Computed values

crystal & symmetry & system & functional & remark & result \\
\hline
Mg$_2$Co$_2$Ge & P4/mbm, no. 127 & - & BEEF-vdW & doubtful: it includes the strain energy of another functional's geometry & enthalpy of formation -0.11 eV per atom \\
MgAgInSe$_3$ & Cm, no. 8 & - & LDA & doubtful: it includes the strain energy of another functional's geometry & enthalpy of formation -0.61 eV per atom \\
rock-salt neodymium phosphide(001) surface & - & 8.7 Å thick film & PBEsol & - & net magnetization 1.50 μB per atom \\
Co$_3$Al$_4$(0001) surface & R$\bar{3}$m, no. 166 & 19.2 Å thick film & LDA & - & vacuum work function 4.48 eV \\
ordered Fe$_3$Al$_{0.75}$Ga$_{0.25}$ & Imm2, no. 44 & - & PBEsol & - & net magnetization 1.59 μB per atom \\
Zn$_2$ZrGe$_2$ & Cmcm, no. 63 & - & PET-OMAD-S (machine-learned potential) & - & modulus of rigidity (Hill average) 52.71 GPa; Hill-averaged Young's modulus 135.9 GPa; Poisson's ratio (Voigt–Reuss–Hill average) 0.289; longitudinal sound speed in the polycrystalline material 4.851 km/s; transverse acoustic velocity v$_T$ in polycrystalline form 2.641 km/s; θ$_D$^el 347.1 K \\
Cs$_2$LiPO$_4$ & Cmc2$_1$, no. 36 & - & HSE06 & - & lattice constant a 5.831 Å; b 12.29 Å; cell length c 8.099 Å \\
NiTeS$_2$(11$\bar{2}$0) surface & R$\bar{3}$m, no. 166 & 3.4 Å thick film & r2SCAN & - & average nearest-neighbor distance ⟨d$_{NN}$⟩ 2.272 Å; geometric slab thickness excluding atomic radii 1.821 Å; minimum distance between any two atoms 2.144 Å \\